r2SCAN+rVV10 run on trigonal CaMg2N2(0001) on top of orthorhombic MgTe2O5(010) finished: work of separation = 1.14 J/m², shortest distance across = 2.03 Å, interface dipole = -0.55 eV
r2SCAN+rVV10 run on orthorhombic NbB(111) on top of cubic LaRh2(110) finished: work of separation = 4.53 J/m², shortest distance across = 2.14 Å, contact potential = 0.39 eV
r2SCAN+rVV10 run on cubic Pd16S7(110) on top of cubic GaN(110) (remark: this method failed a lab check: work of separation) finished: work of separation = 2.19 J/m²
r2SCAN+rVV10 run on α-Co2Si(101) on top of tetragonal MgF2(110) (remark: this method failed a lab check: work of separation) finished: work of separation = 0.65 J/m²